When the electron-impact fragmentation of PH3 gas into the cation PH2⁺ and the atomic anion H⁻ is calculated with ωB97M-V//ωB97X-D3(BJ) (remark: not checked against measurements), the 0 K thermochemical limit for the reaction is 12.42 eV.
When Ge on Si's site next to interstitial H in diamond cubic Si (space group Fd-3m) (net spin 1 μB at charge 0 and 0 μB at charge -1, in a metastable form at charge 0) is calculated with DD-r²SCAN + one-dimensional multiphonon theory with HSE06 coupling (remark: one charge is never the lowest (negative U); from an extrapolated curve; other routes probably dominate; such values missed their lab check badly, and real capture can be far faster), the electron capture cross section by direct multiphonon emission at 300 K for the defect in charge state 0 is 2.7e-22 cm².
We ran r2SCAN meta-GGA on an O atom (bonded to 3 In and 1 Zn; 3.43 Å from the defect) at an O vacancy (charge +2; the missing O was bonded to 3 In and 1 Zn; nearest metals In at 2.2 Å, Zn at 2.3 Å, In at 2.4 Å, In at 2.6 Å and Ga at 3.1 Å) in glassy InGaZnO4 (remark: not checked against measurements; a learned potential made the glass; without the cell's charged background, about 0.2 eV higher per unit of positive charge; with the core hole its sign may differ) and found that its initial-state contribution to the O 1s binding energy shift from the average over O atoms in the defect-free film is 0.59 eV and its change in the atom's initial-state O 1s binding energy on introducing the defect is 0.30 eV.
We ran HISS on an O vacancy near the interface of amorphous HfO2 on amorphous SiO2 (2.7 Å into the amorphous HfO2 from interface 1, total charge +1, reaction: H in the O vacancy → the vacancy + H on a nearby anion) (remark: one path at one site in one model; not checked against measurements) and found that its energy barrier from the initial state to the transition state is 3.34 eV, its back-reaction barrier, Eb,rev is 0.31 eV and its reaction energy is 3.03 eV.
When an O atom (neighbours Ga at 1.87 Å (which has 4 O), Ga at 1.89 Å (4 O), Ga at 2.14 Å (5 O); 2.82 Å from the defect) at an O vacancy (charge +1; the missing O was bonded to 3 Ga; nearest metals Ga at 1.7 Å, Ga at 2.0 Å, Ga at 2.3 Å, Ga at 3.1 Å and Ga at 3.6 Å) in glassy Ga2O3 is calculated with LAK on r²SCAN geometries (remark: a learned potential made the glass; this form is never the stable one in HSE06), the Ns↑ − Ns↓ in the atom's PAW sphere is 0.008 electrons and the l = 1 projected spin population in the atom's PAW augmentation sphere is 0.057 electrons.
When Si-Ge bond breaking by HF2⁻(aq) in SiGe modeled as a SiF3-GeH3 cluster (1 M etchant, 3 more waters treated explicitly, associative channel) is calculated with ωB97M-V/C-PCM//B3LYP-D4 (remark: this method missed its lab check; the change with temperature is unreliable; ωB97M-V's barriers for Ge and SiGe are far above those from measured etch rates), the common logarithm of the transition-state theory (TST) rate per bond per second in 1 molar etchant at 80 °C is 5.9.
When gaseous ReBr2 (name: rhenium dibromide) is calculated with ωB97X-D3(BJ), the harm. freq. (mode 1/4, ascending) is 40 cm⁻¹, the harm. freq. (mode 2/4, ascending) is 41 cm⁻¹, the harm. freq. (mode 3/4, ascending) is 237 cm⁻¹ and the harm. freq. (mode 4/4, ascending) is 292 cm⁻¹.
When the gas-phase dissociative electron attachment e⁻ + MoOCl(NEtMe) → MoOCl + NEtMe⁻ is calculated with ωB97M-V//ωB97X-D3(BJ) (remark: not checked against measurements; a ground state's spin is unsure), the 0 K thermochemical limit for the reaction is 2.76 eV.
We ran transition-state theory on ωB97M-V//r²SCAN+rVV10 on tetrakis(dimethylamido)zirconium adsorbed on a full inhibitor layer of bis(dimethylamino)dimethylsilane (bound by SiMe2(NMe2)2 + H* → SiC4H12N* + C2H7N; 2.3 per nm²), less one molecule per cell, on hydroxylated (-111) surface of monoclinic ZrO2, with 4.5 bridging OH groups per nm² (cell footprint 1.33 nm², gas pressure set to 10 Pa) (remark: not checked against measurements; with estimated vibrations) and found that its log10 of the equilibrium site occupancy (fraction of sites) by the intact molecule at 250 °C, neglecting reactions is -0.1.
We ran RPBE//rev-vdW-DF2 on atomic F adlayer on Al/Ni-terminated NiAl(110) (surface cell area 0.94 nm²) (remark: not checked against measurements; the surface itself rearranges; at best metastable in rev-vdW-DF2; may be far too high, as forms that rebuild the surface were set aside) and found that its average formation energy per adsorbate with respect to F2 gas, 16.0 adsorbates/nm² is -3.42 eV.
We ran rev-vdW-DF2 on r²SCAN+rVV10 geometries on single Pd atom on unsupported 1H-phase MoTe2 monolayer with one substitutional O at an upper-face Te site (remark: the same calculation in r2SCAN+rVV10 missed its lab check) and found that its binding strength at the deepest site, measured from the isolated atom (positive if bound) is 2.52 eV, its ETS − E_free atom for penetration through the sheet is -1.10 eV, its relative energy of the deepest site (zero: adatom on pristine sheet) is 0.01 eV and its transition-state energy of through-layer migration, adatom on the pristine layer as reference is 1.43 eV.
We ran B2GP-PLYP-D3(BJ)//ωB97X-D3(BJ) on gaseous TiH2 (name: titanium dihydride) (remark: not checked against measurements; a ground state's spin is unsure) and found that its AEA is 0.51 eV.